We ran PBEsol on rescaled r2SCAN geometries on an isolated 1.11 nm thick (100) slab of W (space group Im-3m) (7 monolayers, 300 K, transport along [011]) (remark: not checked against measurements; the relaxation wasn't fully converged; functionals differ widely on its moments) and found that its G_ball/W (ΔEF = -0.2 eV) is 10.6 G₀/nm, its G_ball/W (ΔEF = -0.1 eV) is 12.0 G₀/nm, its G_ball/W (ΔEF = +0.1 eV) is 14.0 G₀/nm and its G_ball/W (ΔEF = +0.2 eV) is 14.2 G₀/nm.

We ran optB88-vdW//r2SCAN+rVV10 on the reaction O-[C5H13O2Si]* + MoF6 → O-MoF5* + [C5H13O2Si]F at a full inhibitor layer of trimethoxy(propyl)silane (bound by Si(nPr)(OMe)3 + H* → SiC5H13O2* + CH4O; 2.8 per nm²), less one molecule per cell, on amorphous SiO2 with 4.1 OH/nm² (supercell area of 1.45 nm²) (remark: not checked against measurements; one patch of a glass that a learned potential made; the separated products may be too high; the slab has a lower form) and found that its overall reaction energy, separated reactants to separated products is 0.15 eV.

We ran r2SCAN+rVV10 on In-doped wurtzite GaN with In on 33.3% of cation sites ((0001) growth plane, +2% biaxial strain, disorder represented by a single quasi-random Ga32In16N48 supercell) (remark: not checked against measurements) and found that its basal-plane static dielectric constant at fixed strain is 11.41 and its clamped static relative permittivity along the c axis is 12.27.

We ran PBEsol at r2SCAN's lattice on a defect pair of a germanium atom occupying an aluminum lattice site and a silicon atom occupying an aluminum lattice site in AlN (aluminum nitride) (charge 0, Cs symmetry, local vibrational mode: the only one, mainly a stretch of N-Si) and found that its ω_harm is 952 1/cm.

We ran PBEsol + Boltzmann transport with a constant mean free path on YPtGe (yttrium platinum germanide) (space group Pnma) (r²SCAN geometry, b < a < c setting) (remark: not checked against measurements) and found that its orbital magnetoresistance with the field perpendicular to the current (three-axis average, field × mean free path = 100 T nm) is 2.3 %, its orbital magnetoresistance with the field perpendicular to the current (three-axis average, field × mean free path = 1000 T nm) is 50 %, its longitudinal orbital magnetoresistance Δρ/ρ at Bℓ = 100 T nm, averaged over three axes is 1.3 % and its longitudinal orbital magnetoresistance Δρ/ρ at Bℓ = 1000 T nm, averaged over three axes is 22 %.

When wurtzite GaN with B on 8.33% of the cation sites ((0001) film at +3% biaxial strain, one quasi-random Ga44B4N48 cell, uniform polarization reversal through the layered hexagonal structure) is calculated with HSE06 on r2SCAN+rVV10 geometries (remark: not checked against measurements), the ferroelectric switching barrier is 386.5 meV per formula unit.

We ran ωB97X-D3(BJ) on gaseous CoS⁺ (quintet, cation of: cobalt monosulfide) and found that its Hirshfeld charge of the cobalt atom is 0.77 e, its Hirshfeld charge of the sulfur atom is 0.23 e, its net Hirshfeld spin population at the Co site is 2.50 and its net Hirshfeld spin population at the S site is 1.50.

When the gas-phase silylation Ni(CH2CHCH2)Cp + SiH2Cl2 → Ni(SiHCl2)Cp + CH3CHCH2 is calculated with r2SCAN-D4//ωB97X-D3(BJ) (remark: not checked against measurements; a ground state's spin is unsure), the enthalpy of reaction at 298 K is 52.7 kJ/mol.

We ran optB88-vdW//rev-vdW-DF2 on Al(N(CH3)2)(CH3) adsorbed on Al/Sc-terminated Al3Sc(111) (remark: the same calculation in rev-vdW-DF2 missed its lab check) and found that its formation energy taking Al(s), CH4(g), NH3(g) and H2(g) as the reference states is 0.57 eV.

When an unsupported 6-cation-layer Hf0.5Zr0.5O2 (100) slab cleaved from the monoclinic P21/c phase (alternately stacked Hf and Zr planes, NH replacing O at a coverage of 2 per 27 Å² cell on each face) is calculated with r2SCAN+rVV10 (remark: not checked against measurements), the distance between cation planes 1 and 2, counting inward from the surface (average of top and bottom faces) is 2.122 Å, the distance between cation planes 2 and 3, counting inward from the surface (average of top and bottom faces) is 2.782 Å and the distance between cation planes 3 and 4, counting inward from the surface (average of top and bottom faces) is 2.246 Å.

When MgZr2 (space group R-3m) (r2SCAN structure) is calculated with LAK + Boltzmann transport with a constant relaxation time (remark: the same calculation in r2SCAN missed its lab check on Hall coefficients for a constant mean free path; the mean Hall coefficient's sign depends on the scattering that is assumed; so anisotropic that a polycrystal's value can lie far from the mean), the weak-field ordinary Hall coefficient at 295 K with the magnetic field along the a axis is -6.83 ×10⁻¹⁰ m³/C, the weak-field ordinary Hall constant at 295 K for a c-axis field (positive if hole-like) is -5.12 ×10⁻¹⁰ m³/C and the direction-averaged ordinary low-field Hall coefficient RH at 295 K (negative for electrons) is -6.26 ×10⁻¹⁰ m³/C.

When the gas-phase dissociation ZrCl2(NEt2) → ZrCl(NEt2) + Cl is calculated with r2SCAN-D4//ωB97X-D3(BJ) (remark: not checked against measurements; a ground state's spin is unsure), the BDE at 0 K is 5.39 eV.

We ran PBEsol on rescaled r2SCAN geometries on the Mn_Cu-H_i pair in Cu (space group Fm-3m) (108-site supercell, pair separation 3.13 Å, 3 common host neighbors, H coordinated by 6 Cu) (remark: not checked against measurements) and found that its Eb (positive if bound) is -0.035 eV.

When gaseous SbO(OH)2 (name: dihydroxooxoantimony) is calculated with binary-encounter-Bethe (BEB) theory on Hartree-Fock orbitals with an ωB97M-V threshold (remark: not checked against measurements), the k_ion (Maxwellian electrons, kBT = 2 eV) is 1.1e-16 m³/s, the k_ion (Maxwellian electrons, kBT = 3 eV) is 1e-15 m³/s, the k_ion (Maxwellian electrons, kBT = 5 eV) is 7.9e-15 m³/s and the k_ion (Maxwellian electrons, kBT = 10 eV) is 4.7e-14 m³/s.

We ran transition-state theory on r2SCAN+rVV10 on a single Cl atom on freestanding pristine hexagonal 2L-SiO2 (remark: not checked against measurements; the atom probably desorbs more easily than it passes; rough, by a factor of ten or more; no tunnelling) and found that its common logarithm of the rate per second of passage over the barrier through the sheet, from where it lands, at 25 °C is 0.7, its log10 of the prefactor for crossing the barrier through the sheet in s⁻¹ (from where it lands, 25 °C) is 11.0, its common logarithm of the rate per second of passage over the barrier through the sheet, from where it lands, at 400 °C is 6.5 and its log10 of the prefactor for crossing the barrier through the sheet in s⁻¹ (from where it lands, 400 °C) is 11.0.

We ran r2SCAN + Boltzmann transport with a constant relaxation time on the Sr-Cu-Sn compound SrCu2Sn2 (space group C2/m) (crystal structure from r²SCAN, cell edges b, c, a in order of increasing length) (remark: this method missed its lab check on Hall coefficients for a constant mean free path) and found that its direction-averaged ordinary low-field Hall coefficient RH at 295 K (negative for electrons) is 1.68 ×10⁻¹⁰ m³/C.

We ran r2SCAN+rVV10 on the ligand transfer F* + Al(CH3)3 → CH3* + AlF(CH3)2, which hands CH3 to a top Ga atom (originally bonded to 3 F and 2 O; already with 2 CH3 in place of as many F; already 2.8 Å from its original site) on fluorinated β-Ga2O3(010), with 11.6 F per nm² (1.37 nm² cell) (remark: this method missed its lab check on barriers; a barrierless path may exist; a higher saddle may lie on the way; a lower path may exist; a surface atom is also pulled from its site; other bonds change too; the surface is metastable, as it has a lower form) and found that its overall energy barrier, desorption included (largest energy rise from any state to any later state) is 1.41 eV.

We ran HSE06 on r2SCAN geometries on an O atom (bonded to 3 In and 1 Zn at 2.10 to 2.43 Å) in amorphous InGaZnO4 of low density (4.75 g/cm³) (defect-free, quenched sample 3) (remark: such values missed their lab check; a learned potential made the glass) and found that its C_Q(¹⁷O) is 3.15 MHz.

We ran HSE06 on r2SCAN+rVV10 geometries on the polar Pca2₁ phase of HfO2 with 6.25 cat.% Bi and compensating vacancies on 1.56% of O sites (stress-free, single Hf30Bi2O63 special quasirandom structure, collective polarization reversal through the Pbcm intermediate with oxygen crossing the cation planes) (remark: not checked against measurements) and found that its ferroelectric switching barrier is 187.4 meV per formula unit.

We ran r2SCAN+rVV10//rev-vdW-DF2 on TiI4 adsorbed on the (131) surface of C54-phase TiSi2 with mixed Si/Ti termination (lattice parameters a < b < c) (remark: the same calculation in rev-vdW-DF2 missed its lab check on binding energies; some starts fell apart, so it may be short-lived) and found that its G_ads (harmonic), 10 Pa, 200 °C is -2.82 eV, its G_ads (harmonic), 10 Pa, 300 °C is -2.53 eV and its G_ads (harmonic), 10 Pa, 400 °C is -2.25 eV.

We ran r2SCAN+rVV10//rev-vdW-DF2 on the reaction CH2CCHCCH2* → CH2CCHCCH* + H* on Al/Rh-terminated RhAl(110) (remark: not checked against measurements) and found that its reaction energy E_rxn, non-interacting separate adsorbates is 0.09 eV.

We ran r2SCAN+rVV10 on VCl4 adsorbed on hydroxylated α-Al2O3(0001), with 15.3 bridging OH per nm² (coverage 0.73 per nm², intact) (remark: a bond of the surface opens) and found that its shortest V(adsorbate)-O(surface) bond length is 1.67 Å, its shortest H···Cl hydrogen-bond distance (surface O-H donor) is 1.99 Å and its largest-magnitude change in V-Cl bond length on adsorption (signed) is 0.229 Å.

When scission of surface-bound CCCCC into surface-bound CCCC and a carbon adatom on Rh(211) is calculated with harmonic transition-state theory on rev-vdW-DF2 (remark: this method missed its lab check on barriers), the lg(k_fwd/s⁻¹) at 200 °C is 2.1, the lg(k_fwd/s⁻¹) at 300 °C is 4.1, the lg(k_fwd/s⁻¹) at 400 °C is 5.5 and the log10 of the reverse rate constant in s⁻¹ at 300 °C, per site at unit coverages is -5.4.

We ran ωB97M-V//ωB97X-D3(BJ) on the gas-phase reaction SiCl3(CH2CH2CH3) + Si(OOH)(OSiH3)3 → Si(OSiH3)3(OOSiCl2(CH2CH2CH3)) + HCl (second reactant: a molecular model of a hydroperoxide; surface modeled: silica) (remark: not checked against measurements) and found that its enthalpy of activation at 298 K (singlet pathway, from separated reactants) is 81.1 kJ/mol.

We ran r2SCAN+rVV10 on monoclinic (P21/c) Hf0.5Zr0.5O2 with Y on 12.5% of the cation sites and Nb on 12.5% of the cation sites (stress-free, one quasi-random Hf12Zr12Y4Nb4O64 cell) (remark: not checked against measurements) and found that its VRH bulk modulus is 157 GPa and its isotropic aggregate shear modulus, (GV + GR)/2 is 90 GPa.

When H in-diffusion at Al/Ni-terminated NiAl(110) (adsorbed hydrogen at 10.0 atoms per nm² (7 per cell), only the most loosely bound atom leaving the adlayer, from its most favorable surface site to its most favorable site at most 2.15 Å below the surface) is calculated with r2SCAN+rVV10 on rescaled rev-vdW-DF2 geometries (remark: not checked against measurements), the energy barrier for the entire pathway, neglecting zero-point vibrational energy is 1.14 eV.

When the polar Pca2₁ phase of HfO2 with 18.8 cat.% Dy and compensating vacancies on 4.69% of O sites (σ = 0, single SQS configuration, Hf26Dy6O61) is calculated with r2SCAN+rVV10 (remark: the polar phase is strongly distorted), the average Bader charge per Dy atom is 2.21 e, the average Bader charge per Hf atom is 2.72 e and the average Bader charge per O atom is -1.38 e.

When the (31-42) twin boundary in hcp Re is calculated with RPBE (remark: not checked against measurements; may depend on the cell's size), the W_sep is 4.70 J m⁻².

We ran HSE06-D3(BJ)//r2SCAN+rVV10 on the reaction SiHCl3(g) → SiHCl2* + Cl* (dissociative adsorption; SiHCl2 goes to the Ge atom and Cl to the Si atom) at two bonded surface atoms (bare Si and bare Ge) on H-terminated Si(110) except at the reaction site (surface supercell of 1.25 nm²) (remark: not checked against measurements) and found that its reactant adsorption energy (negative if bound) is -0.53 eV and its E_rxn (product vs. separated reactants) is -2.33 eV.

When one Na atom on free-standing monolayer 1H-MoS2 with one Mo vacancy is calculated with rev-vdW-DF2 on r2SCAN+rVV10 geometries (remark: not checked against measurements; leaving the opening costs more), the trans-sheet penetration energy barrier measured from the as-landed position is 1.02 eV.

We ran PBEsol on HSE06 geometries on a defect pair of a nitrogen atom occupying a carbon lattice site and an oxygen atom occupying a carbon lattice site in 4H-SiC (space group P6_3mc) (4H polytype, charge 0, spin 1/2, on the hexagonal site of C and the quasi-cubic site of C, about Cs symmetry, nucleus: Si with 2 C at 1.87 Å and 1 Si at 2.47 Å, with the most spin) (remark: this charge is never the stable one) and found that its integrated spin magnetization in the atom's Voronoi volume is 0.395 electrons.

When a 4-layer WS2 van der Waals homostructure in AbA-CaC-AcA-CaC registry (site order: bottom to top, uppercase = anion) is calculated with r2SCAN+rVV10 (remark: not checked against measurements), the layer-projected weight of the conduction band minimum (CBM) on layer 1 from the bottom is 8 %, the layer-projected weight of the conduction band minimum (CBM) on layer 2 from the bottom is 33 %, the layer-projected weight of the conduction band minimum (CBM) on layer 3 from the bottom is 42 % and the layer-projected weight of the conduction band minimum (CBM) on layer 4 from the bottom is 18 %.